## bilayer of GaSe-type GaInSe2 (Se-In-Ga-Se from the bottom) on SnSe2 sliding from AbC AbbA to AbC BccB stacking, sites labeled bottom to top, uppercase for anions and lowercase for cations, strained to the same lattice parameter
optB86b-vdW results
remark: not checked against measurements; sensitive to the choice of valence shells
interlayer binding energy (in AbC AbbA stacking): 19.99 meV/Å²
per-cell sliding energy barrier out of AbC AbbA stacking: 21.91 meV per unit cell
ΔE_slide/A out of AbC AbbA stacking: 1.697 meV/Å²
sliding energy barrier per cell from AbC BccB stacking: 14.39 meV per unit cell
peak interlayer shear stress (out of AbC AbbA stacking): 363 MPa

## a bilayer of ZrSSe (S-Zr-Se from the bottom) on ZrSe2 sliding from AbC AbC to AbC BcA stacking, sites lettered from the bottom, anions in capitals, strained to a common lattice
LDA results
remark: not checked against measurements; rough, as the gap is nearly or fully closed; the LDA lacks long-range dispersion
interlayer binding energy (AbC AbC stacking): 13.60 meV/Å²

## a bilayer of ZrSSe (S-Zr-Se from the bottom) on ZrSSe (Se-Zr-S from the bottom) sliding from AcB CaB to AcB AbC stacking, sites lettered from the bottom, anions in capitals
optB86b-vdW results
remark: not checked against measurements; sensitive to the choice of valence shells
Eb: 20.59 meV/Å²
interlayer slip barrier: 11.95 meV per unit cell
sliding energy barrier per unit area: 1.004 meV/Å²
theoretical shear strength for interlayer slip: 235 MPa

## MoSe2–WSe2–MoSe2 trilayer slab with atomic planes in the sequence AbA BcB CaC from bottom to top, sites labeled bottom to top, uppercase for anions and lowercase for cations, strained to the same lattice parameter
optB86b-vdW results
remark: not checked against measurements; sensitive to the choice of valence shells
interlayer binding energy Eb per interface: 24.79 meV/Å²

## parallel bilayer of CdI2-type ZnCl2 sliding from AbC AbC to AbC BcA stacking, bottom-up stacking notation, uppercase anions
r2SCAN+rVV10 results
remark: not checked against measurements
interlayer binding energy (in AbC BcA stacking): 12.74 meV/Å²

## 4-layer InSe with stacking sequence AbbA-BccB-CaaC-AccA, bottom-up stacking notation, uppercase anions
optB86b-vdW results
remark: not checked against measurements; sensitive to the choice of valence shells
interlayer binding energy Eb per interface: 18.72 meV/Å²

## an antiparallel bilayer of MgCl2 on HfS2 sliding from AbC AcB to AbC BaC stacking, sites lettered from the bottom, anions in capitals, strained to a common lattice
LDA results
remark: not checked against measurements; the LDA lacks long-range dispersion
work of separation of the AbC AcB stacked bilayer: 8.35 meV/Å²

## bilayer of PtSSe (S-Pt-Se from the bottom) sliding from AbC AcB to AbC BaC stacking, bottom-up stacking notation, uppercase anions
optB86b-vdW results
remark: not checked against measurements; sensitive to the choice of valence shells
work of separation of the AbC BaC stacked bilayer: 24.88 meV/Å²
energy barrier to interlayer sliding away from AbC BaC stacking: 33.39 meV per unit cell
sliding barrier normalized by interface area, out of AbC BaC stacking: 2.935 meV/Å²
energy barrier to interlayer sliding away from AbC AcB stacking: 21.99 meV per unit cell
ideal interlayer shear strength for sliding from AbC BaC stacking: 675 MPa

## GaSe multilayer of 4 layers with stacking sequence AbbA, CaaC, AbbA, BaaB, bottom-up stacking notation, uppercase anions
optB86b-vdW results
remark: not checked against measurements; sensitive to the choice of valence shells
interlayer binding energy Eb per interface: 18.68 meV/Å²

## bilayer of one GaSe-type InTe layer on one polar α-In2Se3-type Ga2Se3 layer, √3×√3 on 2×2 cells, rotated by 30°, the polar layer strained to fit, the polar layer's dipole away from GaSe-type InTe, which lies on its sixfold side
rev-vdW-DF2 results
remark: not checked against measurements; sensitive to the choice of valence shells
Eb: 13.55 meV/Å²
interlayer spacing d (between the facing atomic planes): 3.500 Å

## 3-layer stack of α-In2Se3 (fourfold side down) in AbBcA CbBaC AbBcA stacking, bottom-up stacking notation, uppercase anions
rev-vdW-DF2 results
remark: not checked against measurements; rough, as the gap is nearly or fully closed; sensitive to the choice of valence shells
interlayer binding energy Eb per interface: 17.67 meV/Å²

## bilayer of α-In2Se3-type In2S3, top layer fourfold side down and bottom layer fourfold side up, sliding from AcBbA BcCaB to AcBbA CaAbC stacking, under -2% biaxial strain, stacking listed bottom to top, anions in uppercase
optB86b-vdW results
remark: not checked against measurements; a layer's own planes slip at some shifts, so it may keep its form only by symmetry; this method probably binds layers somewhat too strongly
Eb: 19.09 meV/Å²

## bilayer of BiTeBr (Te-Bi-Br from the bottom) sliding from AbC AbC to AbC BcA stacking, bottom-up stacking notation, uppercase anions
optB86b-vdW results
remark: not checked against measurements; sensitive to the choice of valence shells
interlayer binding energy (AbC AbC stacking): 17.19 meV/Å²
barrier for layer sliding away from the AbC AbC registry: 24.94 meV per unit cell
ΔEb/A for sliding out of AbC AbC stacking: 1.583 meV/Å²
energy barrier for sliding out of AbC BcA stacking: 15.61 meV per unit cell
peak interlayer shear stress out of AbC AbC stacking: 313 MPa

## AbA/CaC/BcB/CaC/AbA/BcB stacking of 6-layer WSe2, bottom-up stacking notation, uppercase anions
LDA results
remark: not checked against measurements; the LDA lacks long-range dispersion
interlayer binding energy Eb per interface: 12.44 meV/Å²

## a bilayer of MoSiGeN4 (N-Ge-N-Mo-N-Si-N from the bottom) on WSi2N4 sliding from AbBcBbA BaAcAaB to AbBcBbA CbBaBbC stacking, sites lettered from the bottom, anions in capitals, strained to a common lattice
LDA results
remark: not checked against measurements; the LDA lacks long-range dispersion
interlayer binding energy (in AbBcBbA BaAcAaB stacking): 12.37 meV/Å²

## few-layer WS2 (N = 5) with AbA BcB CaC BcB CbC stacking, bottom-up stacking notation, uppercase anions
optB86b-vdW results
remark: not checked against measurements; this method probably binds layers somewhat too strongly
interlayer binding energy Eb per interface: 25.18 meV/Å²